Computed values

Crystal & Space group & Functional & Electron-phonon coupling constant λ \\
\hline
Ti$_4$CN$_3$ & Pm$\bar{3}$m, no. 221 & linear response in PBEsol & 0.52 \\
Mn$_4$MoTa$_3$ & Im$\bar{3}$m, no. 229 & linear response in PBEsol & 0.34 \\